First-principles data

crystal; space group; case; theory; net spin within the atom's Voronoi cell [electrons]
monoclinic HfO2; -; indium replacing hafnium next to niobium replacing hafnium, charge -1, spin 1/2, about C1 symmetry, nucleus: Hf with 7 O at 2.05 to 2.25 Å, 3.3 Å from the atom with the most spin; DD-PBE0 on HSE06 geometries; 0.000
4H-CSi; P6_3mc; technetium replacing silicon, 4H polytype, charge 0, spin 1/2, on the quasi-cubic site of Si, about C1 symmetry, nucleus: Si with 4 C at 1.88 to 1.89 Å, 3.09 Å from the atom with the most spin, mean of 2 alike; r²SCAN on HSE06 geometries; 0.017
ordered Hf0.5Zr0.5O2; Pc; fluorine replacing oxygen next to scandium replacing hafnium, polar orthorhombic phase, Hf and Zr in alternate (001) planes, charge -1, spin 1/2, on the O site with 2 Hf and 1 Zr at a mean 2.11 Å, about C1 symmetry, nucleus: Zr with 7 O at 2.06 to 2.26 Å, 3.52 Å from the atom with the most spin; r²SCAN on HSE06 geometries; 0.027
diamond cubic Si; Fd-3m; In on Si's site next to interstitial Cr, charge +1, spin 2, about Cs symmetry, nucleus: Si with 3 Si at 2.34 to 2.36 Å, 1 In at 2.67 Å and 1 Cr at 2.71 Å, 2.71 Å from the atom with the most spin, mean of 2 alike; r²SCAN on HSE06 geometries; -0.018